{"formula": "a-In–Ga–Zn–O with cation ratio In:Ga:Zn = 1:1:2", "case": "O atom (bonded to 2 In and 1 Ga; 3.43 Å from the defect) at an O vacancy (charge +2; the missing O was bonded to 1 In, 1 Ga and 2 Zn; nearest metals Zn at 1.7 Å, In at 2.3 Å, Ga at 2.5 Å, Zn at 3.1 Å and Zn at 3.3 Å)", "xc": "r2SCAN meta-GGA", "remark": "not checked against measurements; a learned potential made the glass; includes a lasting rearrangement of the glass; without the cell's charged background, about 0.2 eV higher per unit of positive charge; with the core hole its sign may differ", "initial-state O 1s core-level binding energy shift relative to the O average in the defect-free film [eV]": 0.67, "initial-state ΔBE(O 1s) vs. the same atom without the defect [eV]": 0.13}
{"formula": "amorphous InGaZnO4 of low density (5.53 g/cm³)", "case": "O atom (bonded to 2 Ga and 1 Zn; 2.66 Å from the defect) at interstitial H (charge -1; as H on metal; nearest metals Ga at 1.7 Å, Zn at 1.8 Å, Zn at 2.1 Å, Zn at 3.3 Å and Ga at 3.7 Å)", "xc": "r2SCAN meta-GGA", "remark": "not checked against measurements; a learned potential made the glass; usually not the lowest form at this charge; includes a lasting rearrangement of the glass; without the cell's charged background, about 0.2 eV higher per unit of positive charge; with the core hole its sign may differ", "initial-state O 1s core-level binding energy shift relative to the O average in the defect-free film [eV]": 0.00, "initial-state ΔBE(O 1s) vs. the same atom without the defect [eV]": -0.26}
{"formula": "a-In–Ga–Zn–O with cation ratio In:Ga:Zn = 10:1:1", "case": "O atom (bonded to 3 In and 1 Zn; 2.51 Å from the defect) at an O vacancy (charge +2; the missing O was bonded to 3 In and 1 Zn; nearest metals Zn at 2.3 Å, In at 2.3 Å, In at 2.4 Å, In at 2.7 Å and Zn at 3.1 Å)", "xc": "r2SCAN meta-GGA", "remark": "not checked against measurements; a learned potential made the glass; without the cell's charged background, about 0.2 eV higher per unit of positive charge; with the core hole its sign may differ", "initial-state O 1s core-level binding energy shift relative to the O average in the defect-free film [eV]": 0.60, "initial-state ΔBE(O 1s) vs. the same atom without the defect [eV]": 0.65}
{"formula": "am-Ga2O3", "case": "O atom (bonded to 3 Ga; 3.02 Å from the defect) at an O vacancy holding one H (charge -1; as H on metal; the missing O was bonded to 3 Ga; nearest metals Ga at 1.6 Å, Ga at 1.6 Å, Ga at 2.1 Å, Ga at 3.3 Å and Ga at 3.4 Å)", "xc": "r2SCAN meta-GGA", "remark": "not checked against measurements; a learned potential made the glass; metals trap two of the electrons, and in HSE06 such forms are almost never as stable as charge +1; without the cell's charged background, about 0.2 eV higher per unit of positive charge; with the core hole its sign may differ", "initial-state O 1s core-level binding energy shift relative to the O average in the defect-free film [eV]": 0.34, "initial-state ΔBE(O 1s) vs. the same atom without the defect [eV]": -0.10}
{"formula": "a-In–Ga–Zn–O with cation ratio In:Ga:Zn = 1:2:1", "case": "O atom (bonded to 1 In and 2 Ga; 3.16 Å from the defect) at interstitial H (charge +1; as a hydroxyl; nearest metals Zn at 2.3 Å, Ga at 2.5 Å, In at 2.7 Å, Zn at 2.8 Å and Ga at 3.0 Å)", "xc": "r2SCAN meta-GGA", "remark": "not checked against measurements; a learned potential made the glass; includes a lasting rearrangement of the glass; without the cell's charged background, about 0.2 eV higher per unit of positive charge; with the core hole its sign may differ", "initial-state O 1s core-level binding energy shift relative to the O average in the defect-free film [eV]": 0.20, "initial-state ΔBE(O 1s) vs. the same atom without the defect [eV]": -0.01}
{"formula": "amorphous In-Zn oxide (In:Zn = 1:3)", "case": "O atom (bonded to 4 Zn; 3.87 Å from the defect) at an O vacancy holding two H (charge +2; as one H on metal and a hydroxyl; the missing O was bonded to 2 In and 2 Zn; nearest metals Zn at 1.8 Å, Zn at 2.3 Å, In at 2.5 Å, In at 2.6 Å and Zn at 2.8 Å)", "xc": "r2SCAN meta-GGA", "remark": "not checked against measurements; a learned potential made the glass; without the cell's charged background, about 0.2 eV higher per unit of positive charge; with the core hole its sign may differ", "initial-state O 1s core-level binding energy shift relative to the O average in the defect-free film [eV]": -0.35, "initial-state ΔBE(O 1s) vs. the same atom without the defect [eV]": 0.18}
{"formula": "amorphous In-Ga-Zn oxide (In:Ga:Zn = 4:2:3)", "case": "O atom (bonded to 2 In, 1 Ga and 1 Zn; 2.54 Å from the defect) at an O vacancy holding one H (charge -1; as H on metal; the missing O was bonded to 1 In, 1 Ga and 2 Zn; nearest metals Zn at 1.6 Å, In at 2.0 Å, In at 2.2 Å, Zn at 2.3 Å and Ga at 3.0 Å)", "xc": "r2SCAN meta-GGA", "remark": "not checked against measurements; a learned potential made the glass; it may ionize in a larger cell; metals trap two of the electrons, and in HSE06 such forms are almost never as stable as charge +1; without the cell's charged background, about 0.2 eV higher per unit of positive charge; with the core hole its sign may differ", "initial-state O 1s core-level binding energy shift relative to the O average in the defect-free film [eV]": 0.23, "initial-state ΔBE(O 1s) vs. the same atom without the defect [eV]": 0.32}
{"formula": "a-In-Zn-O (cation ratio In:Zn = 1:1)", "case": "O atom (bonded to 3 In and 1 Zn; 3.81 Å from the defect) at an O vacancy (charge +2; the missing O was bonded to 3 In and 1 Zn; nearest metals Zn at 2.1 Å, In at 2.2 Å, In at 2.5 Å, In at 2.7 Å and Zn at 3.4 Å)", "xc": "r2SCAN meta-GGA", "remark": "not checked against measurements; a learned potential made the glass; without the cell's charged background, about 0.2 eV higher per unit of positive charge; with the core hole its sign may differ", "initial-state O 1s core-level binding energy shift relative to the O average in the defect-free film [eV]": 0.47, "initial-state ΔBE(O 1s) vs. the same atom without the defect [eV]": 0.51}
{"formula": "a-In–Ga–Zn–O with cation ratio In:Ga:Zn = 2:1:2", "case": "O atom (bonded to 1 In, 2 Ga and 1 Zn; 3.36 Å from the defect) at interstitial H (charge -1; as a hydroxyl; nearest metals Zn at 2.5 Å, In at 2.7 Å, Ga at 2.7 Å, Ga at 2.9 Å and Ga at 3.0 Å)", "xc": "r2SCAN meta-GGA", "remark": "not checked against measurements; a learned potential made the glass; it may ionize in a larger cell; metals trap two of the electrons, and in HSE06 such forms are almost never as stable as charge +1; includes a lasting rearrangement of the glass; without the cell's charged background, about 0.2 eV higher per unit of positive charge; with the core hole its sign may differ", "initial-state O 1s core-level binding energy shift relative to the O average in the defect-free film [eV]": 0.28, "initial-state ΔBE(O 1s) vs. the same atom without the defect [eV]": -0.61}
{"formula": "a-In–Ga–Zn–O with cation ratio In:Ga:Zn = 5:1:6", "case": "O atom (bonded to 1 In and 3 Zn; 3.60 Å from the defect) at interstitial H (charge +1; as a hydroxyl; nearest metals Zn at 2.5 Å, Zn at 2.6 Å, In at 2.6 Å, In at 2.6 Å and In at 2.8 Å)", "xc": "r2SCAN meta-GGA", "remark": "not checked against measurements; a learned potential made the glass; without the cell's charged background, about 0.2 eV higher per unit of positive charge; with the core hole its sign may differ", "initial-state O 1s core-level binding energy shift relative to the O average in the defect-free film [eV]": 0.38, "initial-state ΔBE(O 1s) vs. the same atom without the defect [eV]": 0.13}
{"formula": "amorphous In-Ga-Zn oxide (In:Ga:Zn = 4:1:1)", "case": "O atom (bonded to 3 In and 1 Ga; 3.86 Å from the defect) at an O vacancy holding one H (charge +1; as H on metal; the missing O was bonded to 4 In; nearest metals In at 2.0 Å, In at 2.3 Å, In at 2.6 Å, In at 2.6 Å and In at 3.5 Å)", "xc": "r2SCAN meta-GGA", "remark": "not checked against measurements; a learned potential made the glass; without the cell's charged background, about 0.2 eV higher per unit of positive charge; with the core hole its sign may differ", "initial-state O 1s core-level binding energy shift relative to the O average in the defect-free film [eV]": 0.03, "initial-state ΔBE(O 1s) vs. the same atom without the defect [eV]": 0.02}
{"formula": "amorphous In-Ga-Zn oxide (In:Ga:Zn = 1:3:2)", "case": "O atom (bonded to 2 Ga and 1 Zn; 2.89 Å from the defect) at an O vacancy holding one H (charge -1; as H on metal; the missing O was bonded to 3 Ga; nearest metals Ga at 1.4 Å, In at 2.1 Å, Zn at 2.4 Å, Ga at 3.3 Å and Ga at 3.4 Å)", "xc": "r2SCAN meta-GGA", "remark": "not checked against measurements; a learned potential made the glass; metals trap two of the electrons, and in HSE06 such forms are almost never as stable as charge +1; without the cell's charged background, about 0.2 eV higher per unit of positive charge; with the core hole its sign may differ", "initial-state O 1s core-level binding energy shift relative to the O average in the defect-free film [eV]": -0.07, "initial-state ΔBE(O 1s) vs. the same atom without the defect [eV]": -0.27}